Simulation summary

Q: What does r2SCAN+rVV10 with HSE06 band edges give for the Bi(01-12)/Zr3GeO8(103) contact (remark: this method failed a lab check: a barrier's change between two metals on one substrate)?
A: The electron Schottky barrier is 2.16 eV and the hole Schottky barrier is 3.56 eV.

Task: estimate the r2SCAN+rVV10 with HSE06 band edges result for a film of RuAl(110) on tetragonal zirconia-structured ZrO2(101).
Answer: electron Schottky barrier 1.81 eV

Task: estimate the r2SCAN+rVV10 with HSE06 band edges result for the Ti2O3(0001)/KNdTe2(10-14) contact (remark: this method failed a lab check: a barrier's change between two metals on one substrate; 4f levels left out).
Answer: electron Schottky barrier 0.15 eV and hole Schottky barrier 1.44 eV

Task: estimate the r2SCAN+rVV10 with HSE06 band edges result for the LaRh(010)/GeS(100) contact (remark: this method failed a lab check: a barrier's change between two metals on one substrate).
Answer: electron Schottky barrier 0.78 eV and hole Schottky barrier 0.91 eV

Task: estimate the r2SCAN with HSE06 band edges result for a Lu5Si3/Si(100) stack, with Mo segregation (remark: this method failed its lab check).
Answer: electron Schottky barrier 0.21 eV and hole Schottky barrier 0.91 eV

Q: What does r2SCAN+rVV10 with HSE06 band edges give for monolayer α-In2Se3 (octahedral In down) on TaSe2 (remark: this method failed a lab check: a barrier's change between two contacts, against spectra)?
A: The electron Schottky barrier is 0.245 eV and the hole Schottky barrier is 1.292 eV.

Q: What does r2SCAN+rVV10 with HSE06 band edges give for the β-MoTe2(001)/rhombohedral GeTe(11-20) contact (remark: this method failed a lab check: a barrier's change between two metals on one substrate)?
A: The electron Schottky barrier is 0.65 eV.

Task: estimate the r2SCAN with HSE06 band edges result for a MgB2/Si(110) stack (remark: this method failed its lab check).
Answer: electron Schottky barrier 0.67 eV and hole Schottky barrier 0.45 eV

Task: estimate the r2SCAN with hybrid band edges result for amorphous Sc0.9Nd0.1O1.29N0.14 on GaN (remark: a learned potential made the glass; this method failed a lab check: barrier for electrons; 4f levels left out).
Answer: barrier height for electrons going from GaN to Sc0.9Nd0.1O1.29N0.14 1.657 eV

Q: What does r2SCAN+rVV10 with HSE06 band edges give for a film of Ag(111) on corundum-structured Ga2O3(0001)?
A: The electron Schottky barrier is 2.14 eV.

Task: estimate the r2SCAN with HSE06 band edges result for a HfSi2/AlGaN2(0001) stack (remark: this method failed its lab check).
Answer: electron Schottky barrier 0.52 eV and hole Schottky barrier 3.67 eV

Task: estimate the r2SCAN+rVV10 with HSE06 band edges result for monolayer SnSe2 on Rh(111) (remark: the sheet didn't stay whole; this method failed a lab check: a barrier's change between two contacts, against spectra).
Answer: electron Schottky barrier 0.079 eV and hole Schottky barrier 1.356 eV